Computed values

## Sc2Rh5P2 in P4/mmm, neutral Sc-on-P antisite, 36-atom cell
r2SCAN results
average DOS within approximately ±0.4 eV of the Fermi level: 0.501 states/eV per atom

## Y2Sc4Ge3O2 in I4/mmm, neutral Y vacancy, 33-atom cell
GAM results
average DOS within approximately ±0.4 eV of the Fermi level: 0.432 states/eV per atom

## Pt2CuAl in P4/mmm
HISS results
average DOS within approximately ±0.4 eV of the Fermi level: 0.172 states/eV per atom

## CaMo2Ge2C in P4/mmm, S substitutional on C, 1 in 4
r2SCAN results
average DOS within approximately ±0.4 eV of the Fermi level: 0.458 states/eV per atom

## β-chromium heminitride, Cu substitutional on Cr, 1 in 18
MN15-L results
average DOS within approximately ±0.4 eV of the Fermi level: 0.946 states/eV per atom

## MgZrRh in Pnma, Cu substituting for Rh, 1 in 8
r2SCAN results
average DOS within approximately ±0.4 eV of the Fermi level: 0.585 states/eV per atom

## ZrRhSn in P-62c
LDA results
average DOS within approximately ±0.4 eV of the Fermi level: 0.429 states/eV per atom

## W3CoB3 in Cmcm, neutral B vacancy (9-fold site), 42-atom cell
PBEsol results
average DOS within approximately ±0.4 eV of the Fermi level: 0.453 states/eV per atom

## fcc gold
r2SCAN+SOC results
average DOS within approximately ±0.4 eV of the Fermi level: 0.282 states/eV per atom

## ordered Sr0.375Ca0.625 in Cmmm, Hf substitutional on Ca (site 2 of 3), 1 in 20
MS1 results
average DOS within approximately ±0.4 eV of the Fermi level: 1.124 states/eV per atom

## dititanium carbide (Ti2C) in Fd-3m, As substitutional on Ti, 1 in 32
mBEEF results
average DOS within approximately ±0.4 eV of the Fermi level: 0.560 states/eV per atom

## Ni2Co3Cu3Al8 in Amm2
BEEF-vdW results
average DOS within approximately ±0.4 eV of the Fermi level: 0.447 states/eV per atom

## Sn3Ge7Si2 in Cm, As substituting for Ge (site 3 of 7), 1 in 21
r2SCAN+rVV10 results
average DOS within approximately ±0.4 eV of the Fermi level: 0.154 states/eV per atom

## HfCo6Ge4Si2 in P312
LDA results
remark: doubtful: the cells may differ in a second way, such as a distortion that only some of them made, so their differences needn't come from the stated change
average DOS within approximately ±0.4 eV of the Fermi level: 0.670 states/eV per atom

## Ca2Pd2Cu4P5 in I4/mmm, neutral Ca vacancy, 26-atom cell
PBEsol results
average DOS within approximately ±0.4 eV of the Fermi level: 0.347 states/eV per atom

## Sc5Ti3N8 in R-3m
r2SCAN results
average DOS within approximately ±0.4 eV of the Fermi level: 0.257 states/eV per atom

## CuAgSn8 in C222
revTPSS results
average DOS within approximately ±0.4 eV of the Fermi level: 0.450 states/eV per atom

## ordered ScSe0.75S0.25 in Cmmm, neutral Se vacancy (site 1 of 2), 32-atom cell
PBEsol results
average DOS within approximately ±0.4 eV of the Fermi level: 0.508 states/eV per atom

## ZrNbTi6Si8 in P2/m, neutral Ti vacancy (site 4 of 4), 32-atom cell
rev-vdW-DF2 results
average DOS within approximately ±0.4 eV of the Fermi level: 0.616 states/eV per atom

## MgPt6Ga in P4/mmm, Zn substitutional on Pt (next to 4 Mg and 8 Pt), 1 in 24
vdW-DF3-opt1 results
average DOS within approximately ±0.4 eV of the Fermi level: 0.638 states/eV per atom

## Ti3Ru in Cmcm, Ni substitutional on Ru, 1 in 8
r2SCAN results
average DOS within approximately ±0.4 eV of the Fermi level: 0.924 states/eV per atom

## WSi4C5 in R3m, vanadium substitutional on W, 1 in 4
GFN1-xTB (tight binding) results
average DOS within approximately ±0.4 eV of the Fermi level: 0.295 states/eV per atom

## Ga2Al3N3P2 in R3m, Ge substituting for Al (next to 1 N), 1 in 12
HSE06 results
average DOS within approximately ±0.4 eV of the Fermi level: 0.073 states/eV per atom

## RuNi3InSi7 in Cmc21, far pair
vdW-DF-cx results
average DOS within approximately ±0.4 eV of the Fermi level: 0.289 states/eV per atom

## La8SnBi3Te4 in R-3m
HSE06 results
average DOS within approximately ±0.4 eV of the Fermi level: 0.332 states/eV per atom

## CsCl-type CoSi in Pm-3m, Zn substituting for Si, 1 in 16
r2SCAN+rVV10 results
average DOS within approximately ±0.4 eV of the Fermi level: 0.263 states/eV per atom
spin polarization around the Fermi energy: -22.67 %
total spin moment ms of the cell: 14.1 μ_B
largest local magnetic moment (spin contribution): 0.952 μ_B

## Zn4Ge4TeSe3 in P3m1
PBEsol results
average DOS within approximately ±0.4 eV of the Fermi level: 0.348 states/eV per atom
highest Γ-point phonon frequency of the simulation cell: 177.1 cm^-1

## Y4Si3 in I-43d
vdW-DF results
remark: doubtful: the average over energy may be far from the value at the Fermi level itself, and can even change the other way
average DOS within approximately ±0.4 eV of the Fermi level: 0.437 states/eV per atom

## La2Pt4NiGa3 in P-4m2
PBEsol results
average DOS within approximately ±0.4 eV of the Fermi level: 0.619 states/eV per atom

## Pt2NiCu5 in P-4m2, Mn substituting for Cu (site 3 of 6), 10% Mn
r2SCAN results
average DOS within approximately ±0.4 eV of the Fermi level: 0.533 states/eV per atom
spin polarization around the Fermi energy: -31.49 %
total spin moment ms of the cell: 6.312 μ_B
largest local magnetic moment (spin contribution): 4.064 μ_B

## BaCuSn in P63/mmc, neutral Sn vacancy, 24-atom cell
r2SCAN+SOC results
average DOS within approximately ±0.4 eV of the Fermi level: 0.590 states/eV per atom

## Ti5Se4 in I4/m
r2SCAN+SOC results
average DOS within approximately ±0.4 eV of the Fermi level: 0.741 states/eV per atom